Computed values

When a (100)-oriented ordered Ca3Ga0.5Al0.5 surface [I4/mmm] (d_slab = 5.2 Å) is calculated with HISS, the calculated E_gap is 0.00 eV. When a (100)-oriented Nb2NiGe2 surface [C2/m] (d_slab = 8.6 Å) is calculated with PET-OMat-S (machine-learned potential), the surface energy σ is 1.66 J m-2. We ran GGA-PBEsol on a (100)-oriented Fe5Ni7 surface [C2/m] (d_slab = 15.8 Å) and found that its surface energy σ is 2.75 J m-2. We ran GGA-PBEsol on a neutral Br-on-Bi antisite in SmBi2O4Br [P4/mmm] (32-atom cell, from the pure elements) and found that its energy of formation is 4.03 eV. When Sr2Ca3Zn2 [P-1] is calculated with HSE, the density of states within about 0.4 eV of the Fermi energy is 0.894 states/eV per atom. When the Rh_Mo defect in Cr3Si-type Mo3Si (1 out of 24) is calculated with WC, the density of states within about 0.4 eV of the Fermi energy is 0.547 states/eV per atom. When the neutral Sc_Nb defect in ScNbCo2Sb2 [Pmn21] (calculated in a cell of 24 atoms) is calculated with HSE (remark: doubtful), the calculated widest gap in the density of states around E_F is 0.423 eV and the cell spin magnetic moment is 2 μ_B. When the neutral Mg_i defect in ordered Mg0.5Cd0.25Hg0.25Te [I-4] (32-atom host supercell, chemical potentials taken from the elemental phases) is calculated with HSE (remark: doubtful: it includes the strain energy of another functional's geometry), the energy of formation is -0.21 eV. When a (11-20)-oriented ordered Hf0.5Zr0.5As0.5P0.5 surface [P-6m2] (d_slab = 9.2 Å) is calculated with r²SCAN, the average distance from each atom to its closest neighbor is 2.541 Å, the slab thickness between the outermost nuclei is 7.753 Å and the minimum interatomic distance is 2.444 Å. When a (100)-oriented Sc2Cu2Zn surface [P4/mbm] (d_slab = 3.5 Å) is calculated with GGA-PBEsol, the calculated E_gap is 0.00 eV. We ran r²SCAN on the Ni_Ir defect (next to 6 Ir, 4 Mg and 4 Zr) in MgZr2Ir3 [P4/mmm] (1 out of 12) and found that its a is 3.315 Å, its cell parameter along the c axis is 9.252 Å, its average nearest-neighbor distance at the 14-coordinate dopant site is 2.962 Å and its relative change in mean atomic volume is -0.437 %. When Zr2Nb2BiSb [Cmcm] is calculated with GGA-PBEsol, the calculated E_gap is 0.00 eV. When a (110) slab of Cs2In2As2S (around 12 Å in thickness, indices relative to the ordered structure's axes, outermost Cs exchanged for K) is calculated with GGA-PBEsol, the average distance from each atom to its closest neighbor is 2.764 Å, the vertical distance between the top and bottom atoms is 11.17 Å and the shortest interatomic distance between a substituted site and the remainder of the film is 3.098 Å. We ran GGA-PBEsol on the Zr_Nb defect (14-fold site) in Nb4W2Mo3 [P-3m1] (1 out of 16) and found that its substitution energy E_sub is 0.41 eV. We ran r2SCAN+D4 on the Sb_Zn defect (site 2 of 3) in Hg3Zn3S2Se4 [P3m1] (1 out of 12) and found that its calculated energy gap between occupied and unoccupied states is 0.000 eV. We ran optB88-vdW on a (100)-oriented ordered In0.5Al0.5N surface [Pna21] (d_slab = 8.6 Å) and found that its EA is 4.50 eV. When YNiCuSi2 [I-4m2] is calculated with r2SCAN+rVV10, the cell volume per atom is 15.0 Å³ per atom. When the (100) surface of Hf2Rh2Au [P4/mbm] (11.0 Å film) is calculated with GGA-PBEsol, the work function Φ is 3.90 eV. When the (001) surface of Ba2NiN2 [I4/mmm] (12.6 Å film) is calculated with HSE, the surface energy σ is 0.51 J m-2. When the (001) surface of MgZnGa [C2/m] (14.8 Å film) is calculated with LDA (remark: doubtful: it includes the strain energy of another functional's geometry), the surface energy σ is 0.77 J m-2. We ran LDA on the (100) surface of CuBiS2 [Fdd2] (9.5 Å film) and found that its EA is 3.99 eV. We ran r2SCAN+D3(BJ) on the In_Sn defect (site 1 of 3) in Sn3PtS5Te3 [Cm] (1 out of 6) and found that its density of states within about 0.4 eV of the Fermi energy is 0.134 states/eV per atom. We ran HSE on ordered InP0.75As0.125Sb0.125 [Amm2] and found that its calculated widest gap in the density of states around E_F is 0.743 eV and its calculated energy gap between occupied and unoccupied states is 0.743 eV. We ran r²SCAN on Sn substituting for In in Pd4In3 [R-3] (1 in 12) and found that its a is 12.23 Å, its cell parameter along the c axis is 5.583 Å, its average nearest-neighbor distance at the 14-coordinate dopant site is 3.027 Å and its relative change in mean atomic volume is 0.393 %. When the (100) surface of Ta5Au [Cmmm] (6.9 Å film) is calculated with EAM (force field), the surface energy σ is 2.04 J m-2. When a (100)-oriented CsPb2F5 surface [I4/mmm] (d_slab = 7.1 Å) is calculated with HSE (remark: doubtful: the cell's symmetry or starting geometry may have kept it from a lower structure), the calculated E_gap is 3.41 eV. When CoCrS2Br2 [P21/m] is calculated with r2SCAN+rVV10, the ΔH_f is -0.89 eV per atom. When a (10-10)-oriented La3Bi2Se surface [P-3m1] (d_slab = 7.8 Å) is calculated with HSE, the density of states within about 0.2 eV of the Fermi energy is 0.502 states/eV per atom. We ran PET-OMat-S (machine-learned potential) on a (001)-oriented Rh2Cu5 surface [C2/c] (d_slab = 10.0 Å) and found that its surface energy σ is 1.98 J m-2. We ran HSE on the (100) surface of La3AuAg3 [Imm2] (7.4 Å film) and found that its calculated E_gap is 0.00 eV. When Cu2NiO3 [Pmmn] is calculated with GGA-PBEsol (remark: not the ground state), the magnetization M is 0.29 Bohr magnetons per atom. We ran HSE on RbNa2Cu3P2 [R-3m] and found that its calculated widest gap in the density of states around E_F is 1.319 eV and its calculated energy gap between occupied and unoccupied states is 1.319 eV.